Simulation summary

PuClF (P-6m2) | DFT-r2SCAN | formation energy from the elements: -3.0 eV atom⁻¹
Y2ON (C2/c) | DFT-r2SCAN | formation energy from the elements: -2.6 eV atom⁻¹
AgSnSiSe4 (I-4) | r2SCAN+rVV10 | formation energy from the elements: -0.3 eV atom⁻¹
Hf5NbRu4 (P4/mmm) | DFT-r2SCAN | formation energy from the elements: -0.7 eV atom⁻¹
BaCu4F12 (Im-3m) | DFT-r2SCAN | formation energy from the elements: -2.2 eV atom⁻¹
CaLaMnTiO6 (Pc) | r2SCAN+U | formation energy from the elements: -3.2 eV atom⁻¹
ZrMoSi (I4/mmm) | DFT-r2SCAN | formation energy from the elements: -0.7 eV atom⁻¹
RbZnCl3 (Cmc2_1) | r2SCAN+rVV10 | formation energy from the elements: -1.8 eV atom⁻¹
Mg4TaRh5 (P4/mmm) | DFT-r2SCAN | formation energy from the elements: -0.6 eV atom⁻¹
K2(OH)Cl (P2_1/m) | DFT-r2SCAN | formation energy from the elements: -1.8 eV atom⁻¹
Sr2Au4In3Sn (P-4m2) | DFT-r2SCAN | formation energy from the elements: -0.6 eV atom⁻¹
YbNiIr (Imma) | DFT-r2SCAN | formation energy from the elements: -0.6 eV atom⁻¹
ScZn2Ga3 (Cmmm) | DFT-r2SCAN | formation energy from the elements: -0.3 eV atom⁻¹
In7GeIrO8 (F-43m) | DFT-r2SCAN | formation energy from the elements: -1.5 eV atom⁻¹
K2PbUS4 (P2/m) | r2SCAN+rVV10 | formation energy from the elements: -1.5 eV atom⁻¹
BaIrSi2 (C222_1) | DFT-r2SCAN | formation energy from the elements: -0.7 eV atom⁻¹
GeHTe (P-1) | r2SCAN+rVV10 | formation energy from the elements: 0.0 eV atom⁻¹
ScZrAg4 (P4/mmm) | DFT-r2SCAN | formation energy from the elements: -0.2 eV atom⁻¹
Ag2ZrTi2S6 (P-31m) | DFT-r2SCAN | formation energy from the elements: -1.2 eV atom⁻¹
Ca4Ni4Si3 (Cmcm) | DFT-r2SCAN | formation energy from the elements: -0.5 eV atom⁻¹
SrLa2Pd4Ge4 (Immm) | DFT-r2SCAN | formation energy from the elements: -0.9 eV atom⁻¹
ordered Hf1.5Ti0.5Rh (P4mm) | DFT-r2SCAN | formation energy from the elements: -0.6 eV atom⁻¹
CaAu11In (C2/m) | DFT-r2SCAN | formation energy from the elements: -0.2 eV atom⁻¹
Y3NiZn (Fmmm) | DFT-r2SCAN | formation energy from the elements: -0.2 eV atom⁻¹